First-principles data

Within PBEsol, LaPt2Al2 (P4/nmm, No. 129) is found to have a formation energy of -1.1 eV/atom. FrKNaAs (P-3m1, No. 164) was studied in HSE06, where its formation energy equals -0.4 eV/atom. Within PET-OMat-S (machine-learned potential), TaPt6Pb (Cmmm, No. 65) (Cmmm-type ordering) is found to have a formation energy of -0.4 eV/atom. NbWS3Se (P3m1) was studied in r2SCAN+D3(BJ), where its formation energy equals -1.0 eV/atom. WZnAl2 (I-4m2, No. 119) was studied in HSE06 (remark: doubtful: it includes the strain energy of another functional's geometry), where its formation energy equals -0.1 eV/atom. Within RPA@PBEsol, GaN4 (C2/m, No. 12) (remark: doubtful: it includes the strain energy of another functional's geometry) is found to have a formation energy of 0.8 eV/atom. Within SevenNet-0 (machine-learned potential), CsScZnF6 (P312, No. 149) is found to have a formation energy of -3.2 eV/atom. CoAs2O6 (P-31m, No. 162) was studied in HSE06 (remark: doubtful: it includes the strain energy of another functional's geometry), where its formation energy equals -1.4 eV/atom. Within PBEsol, AgIn (P6/mmm, No. 191) is found to have a formation energy of 0.0 eV/atom. SrMgS2O8 (R-3, No. 148) was studied in PBEsol, where its formation energy equals -2.2 eV/atom. Nb4Rh4As3P (Pm) was studied in PBEsol, where its formation energy equals -0.7 eV/atom. Ti3Nb3C4 (P3m1, No. 156) was studied in mBEEF (remark: doubtful: it includes the strain energy of another functional's geometry), where its formation energy equals -0.6 eV/atom. SrTaAsO6 (P312, No. 149) was studied in HSE06, where its formation energy equals -2.5 eV/atom. NiIn4 (I4/mmm, No. 139) was studied in MS0 (remark: doubtful: it includes the strain energy of another functional's geometry), where its formation energy equals 0.0 eV/atom. Within LDA, BiSnPS6 (R3) (remark: doubtful: it includes the strain energy of another functional's geometry) is found to have a formation energy of -0.3 eV/atom. Within optPBE-vdW, Mg2Ta2Sc (I4/mmm, No. 139) is found to have a formation energy of 0.2 eV/atom. CdSnSTe (R3m, No. 160) was studied in PBEsol, where its formation energy equals -0.4 eV/atom. Within vdW-DF2, PbGe6S2Se5 (C2/m, No. 12) (remark: doubtful: it includes the strain energy of another functional's geometry) is found to have a formation energy of -0.2 eV/atom. Within PBEsol, PbGe2SSe2 (P3m1) is found to have a formation energy of -0.3 eV/atom. HfTi2SSe5 (P3m1) was studied in r2SCAN+D3(BJ), where its formation energy equals -1.4 eV/atom. PdIn2 (I4/mcm) was studied in r2SCAN, where its formation energy equals -0.4 eV/atom. Pb2Zn3SeTe4 (I4mm) was studied in HSE06 (remark: doubtful: it includes the strain energy of another functional's geometry), where its formation energy equals -0.3 eV/atom. CsK2I3 (P-3m1) was studied in SCAN (remark: doubtful: it includes the strain energy of another functional's geometry), where its formation energy equals -1.8 eV/atom. Ac2SeTeF2 (P-3m1, No. 164) was studied in SevenNet-l3i5 (machine-learned potential), where its formation energy equals -2.9 eV/atom. KAgCdS2 (P2/c, No. 13) was studied in PET-OMAD-S (machine-learned potential), where its formation energy equals -0.6 eV/atom. Within SCAN+rVV10, FeCo3Pd (Imm2) (remark: doubtful: it includes the strain energy of another functional's geometry) is found to have a formation energy of 0.0 eV/atom. Ga2SeS (P2/m, No. 10) was studied in PBEsol, where its formation energy equals -0.5 eV/atom. Within LDA, AgInSn (F-43m, No. 216) is found to have a formation energy of 0.0 eV/atom. Within BEEF-vdW, InHSe (P-1, No. 2) is found to have a formation energy of -0.3 eV/atom. Within r2SCAN, Y4SnSiS2 (I-4m2, No. 119) is found to have a formation energy of -1.6 eV/atom. Within MACE-MPA-0 (machine-learned potential), Zr2TaVGe2 (Immm) is found to have a formation energy of -0.6 eV/atom. Within PBEsol, Na2TlSbO4 (I-42m, No. 121) is found to have a formation energy of -1.4 eV/atom.